Simulation summary

| Compound | Symmetry | Case | Method | Remark | Result |
|---|---|---|---|---|---|
| tetragonal (P42/nmc) HfO2 with N on 1.56% of the anion sites and F on 1.56% of the anion sites | - | no external stress, supercell composition Hf32O62NF | r2SCAN+rVV10 | - | theoretical density 10.576 g/cm3; effective polar vibrational mode frequency 114 cm⁻¹ |
| gas-phase dissociation Ga(NEt2)2⁻ → Ga(NEt2) + NEt2⁻ | - | - | ωB97M-V//ωB97X-D3(BJ) | not checked against measurements | energy of dissociation at 0 K 1.93 eV |
| Ag | Fm-3m | interstitial H, in the lowest form on its migration path | r2SCAN meta-GGA | a rival form or path lies close; the same calculation in PBEsol missed its lab check | elastic dipole P, with Pij = P δij (positive for expansion of the host) 2.1 eV |
| 4H-SiC | - | O–O defect pair (O_i–O_i), 4H polytype, charge -1, spin 1/2, about C1 symmetry, nucleus: Si with 2 O at 1.63 to 1.75 Å and 3 C at 1.87 to 1.95 Å, 1.95 Å from the atom with the most spin | DD-PBE0 on HSE06 geometries | this charge is never the stable one | atomic spin population (Voronoi partitioning) 0.016 electrons |
| otherwise H-terminated GaN(0001) slab with its in-plane lattice constants strained by +3.0% | - | reaction NH2* + H* → NH3(g) (recombinative desorption) at two neighbouring top atoms (Ga-NH2 and Ga-H), three-quarters of the surface atoms H-terminated, A = 1.11 nm² per cell | transition-state theory on r2SCAN+rVV10 | this method missed its lab check on barriers; the products lie above the transition state | log10 of the rate coefficient for crossing the barrier, in s⁻¹, at 700 °C 6.2; log10 of the rate coefficient for crossing the barrier, in s⁻¹, at 900 °C 7.3; log10 of the rate coefficient for crossing the barrier, in s⁻¹, at 1100 °C 8.1 |
| titanium nitride TiN | Fm-3m, No. 225 | free-standing (100) slab, 0.64 nm thick,, 3-monolayer film, J ∥ [011], 300 K | r2SCAN meta-GGA | not checked against measurements | ballistic conductance per unit width at E − EF = -0.2 eV 9.09 G₀/nm; ballistic conductance per unit width at E − EF = -0.1 eV 9.47 G₀/nm; ballistic conductance per unit width at E − EF = +0.1 eV 9.92 G₀/nm; ballistic conductance per unit width at E − EF = +0.2 eV 10.2 G₀/nm |
| amorphous Ga-Zn oxide (Ga:Zn = 1:5) | - | O atom (bonded to 1 Ga and 3 Zn; 3.57 Å from the defect) at an O vacancy (charge 0; the missing O was bonded to 4 Zn; nearest metals Zn at 1.4 Å, Zn at 1.9 Å, Zn at 1.9 Å, Ga at 3.3 Å and Zn at 3.5 Å) | r2SCAN meta-GGA | such values missed their lab check; a learned potential made the glass | oxygen-17 quadrupolar coupling C_Q -2.40 MHz; asymmetry ηQ of the quadrupole coupling tensor 0.85 |
| N diffusion toward the bulk at the tetragonal MoSi2(112) surface with Si termination | - | θ_N = 1.2 atoms/nm², lowest surface minimum → lowest subsurface minimum ≤ 2.15 Å deep | RPBE + harmonic transition-state theory on rescaled rev-vdW-DF2 geometries and vibrations | not checked against measurements | base-10 logarithm of the rate constant in s⁻¹ at 200 °C -11.3; base-10 logarithm of the rate constant in s⁻¹ at 300 °C -7.1; base-10 logarithm of the rate constant in s⁻¹ at 400 °C -4.0 |
| InGaZnO4 in the amorphous state | - | O atom (neighbours Ga at 1.90 Å (which has 4 O), In at 2.18 Å (5 O), In at 2.23 Å (6 O), In at 2.56 Å (6 O)), quenched sample no. 5, free of defects, convolved with a 1 eV broadening function, energies calibrated on the observed peak of ZnO | r2SCAN with a full core hole | not checked against measurements; a learned potential made the glass | absolute height of the 1st of 2 peaks in the oxygen K-edge absorption spectrum 1.31 Mb; σ_peak (O K-edge, 2nd of 2 peaks) 0.71 Mb |
| Σ3 (112)[1-10] symmetric tilt grain boundary in diamond-cubic Si | - | - | HSE06 hybrid DFT | not checked against measurements; a lower structure may exist | work of separation 2.97 J/m² |
| amorphous In-Ga-O with In:Ga = 1:1 | - | O atom (bonded to 2 In and 2 Ga; to 1 In and 2 Ga without the defect; 3.11 Å from the defect) at an O vacancy (charge +2; the missing O was bonded to 1 In and 3 Ga; nearest metals In at 2.0 Å, Ga at 2.3 Å, Ga at 2.5 Å, Ga at 2.6 Å and Ga at 2.9 Å) | r2SCAN meta-GGA | such values missed their lab check; a learned potential made the glass | oxygen-17 quadrupolar coupling C_Q -1.29 MHz; asymmetry ηQ of the quadrupole coupling tensor 0.45 |
| alpha-Al2O3 | R-3c | Si on Al's site next to interstitial H, charge 0, C1 symmetry, local vibrational mode: the 3rd highest of 3, a bend or wag of H across its bond to Si | r2SCAN meta-GGA | the structure may be metastable in r2SCAN | mode kinetic energy fraction on the defect H 0.85; fractional contribution to the kinetic energy of the mode from one oxygen atom located 1.81 Å from the defect silicon 0.06; mode kinetic energy fraction on the defect Si 0.02; angle between the c axis and the displacement of the defect H atom 65 ° |